Simulation summary

In2PAs [Pmm2] (+1.5% biaxial strain in the (001) plane) was studied in PBEsol, where its largest P–ligand distance in the first coordination shell equals 2.575 Å and its strain perpendicular to the (001) plane equals -1.674 %.

In2GaP3 [Imm2] was studied in LDA, where its largest P–ligand distance in the first coordination shell equals 2.526 Å.

Within PBEsol, As2 Ga4 P1 Sb1 [Pm] ((100)-plane biaxial strain: -0.5%) is found to have a largest P–ligand distance in the first coordination shell of 2.435 Å and a strain perpendicular to the (100) plane of 0.247 %.

Within PBEsol, Ga2Al2PAs3 [Cm] (+2% uniaxial strain along [100]) is found to have a largest P–ligand distance in the first coordination shell of 2.397 Å and an average transverse strain of -0.412 %.

Al4P3As [Amm2] (-1.2% uniaxial strain along [010]) was studied in r2SCAN, where its largest P–ligand distance in the first coordination shell equals 2.390 Å and its average transverse strain equals 0.294 %.

Within PBEsol, Al5 As1 In2 P2 Sb4 [Cm] (+1% strain applied along the [100] axis) is found to have a largest P–ligand distance in the first coordination shell of 2.584 Å and an average transverse strain of -0.322 %.

Nb1 P1 Se1 [Immm] (+3% strain applied along the [010] axis) was studied in PBEsol, where its largest P–ligand distance in the first coordination shell equals 2.575 Å and its average transverse strain equals -0.778 %.

Within PBEsol, In2GaAlAs3P [Cm] (+2.4% biaxial strain in the (001) plane) is found to have a largest P–ligand distance in the first coordination shell of 2.576 Å and a strain perpendicular to the (001) plane of -2.036 %.

Al1 As1 Bi1 P1 [Pmm2] was studied in PBEsol, where its largest P–ligand distance in the first coordination shell equals 2.371 Å.

Within PBE, InAl2PAs2 [Imm2] (+1.2% biaxial strain in the (010) plane) is found to have a largest P–ligand distance in the first coordination shell of 2.591 Å and a strain perpendicular to the (010) plane of -0.691 %.

Within PBE, Al1 As1 Ga3 P3 [Amm2] (-2.4% strain applied along the [100] axis) is found to have a largest P–ligand distance in the first coordination shell of 2.410 Å and an average transverse strain of 0.529 %.

Within r2SCAN, Ga4PAs3 [Amm2] (+1.5% biaxial strain in the (001) plane) is found to have a largest P–ligand distance in the first coordination shell of 2.417 Å and a strain perpendicular to the (001) plane of -1.290 %.

ordered Ta0.5Nb0.5P [Imm2] was studied in PBE, where its largest P–ligand distance in the first coordination shell equals 2.546 Å.

Within rev-vdW-DF2, PbGePBr [Pmn21] (-2% biaxial strain in the (010) plane) is found to have a largest P–ligand distance in the first coordination shell of 2.423 Å and a strain perpendicular to the (010) plane of 1.744 %.

As1 Nb1 P1 Ta1 [Imm2] ((010)-plane biaxial strain: -1.2%) was studied in PBEsol, where its largest P–ligand distance in the first coordination shell equals 2.541 Å and its strain perpendicular to the (010) plane equals 1.141 %.

ordered NiP0.5As0.5 [Amm2] (+4.5% strain applied along the [010] axis) was studied in PBEsol, where its largest P–ligand distance in the first coordination shell equals 2.400 Å and its average transverse strain equals -1.509 %.

In2TeP [Imma] (at 4 GPa) was studied in r2SCAN+D3(BJ), where its largest P–ligand distance in the first coordination shell equals 2.670 Å and its change in cell volume equals -9.602 %.

Within PBEsol, Ga1 In1 P1 Sb1 [Pmm2] ((001)-plane biaxial strain: -1%) is found to have a largest P–ligand distance in the first coordination shell of 2.561 Å and a strain perpendicular to the (001) plane of 0.975 %.

Within PBEsol, Al2 As6 In5 P1 [Imm2] ((001)-plane biaxial strain: -1.5%) is found to have a largest P–ligand distance in the first coordination shell of 2.545 Å and a strain perpendicular to the (001) plane of 1.637 %.

Within PBE, Ge3 Na1 P3 [Pmc2_1] ((001)-plane biaxial strain: -2%) is found to have a largest P–ligand distance in the first coordination shell of 2.409 Å and a strain perpendicular to the (001) plane of 1.738 %.

ordered AlP0.5As0.5 [Cm] ((001)-plane biaxial strain: +1.6%) was studied in PBE, where its largest P–ligand distance in the first coordination shell equals 2.429 Å and its strain perpendicular to the (001) plane equals -0.788 %.

Within PBE, Ga6 N1 P5 [C222] is found to have a largest P–ligand distance in the first coordination shell of 2.404 Å.

Within PBE+D3(BJ), P [Cmce] (+0.5% biaxial strain in the (010) plane) is found to have a largest P–ligand distance in the first coordination shell of 2.252 Å and a strain perpendicular to the (010) plane of -0.039 %.

F1 P1 Pb1 Sn1 [Amm2] (external pressure of 2 GPa) was studied in PBEsol, where its largest P–ligand distance in the first coordination shell equals 2.781 Å and its change in cell volume equals -4.477 %.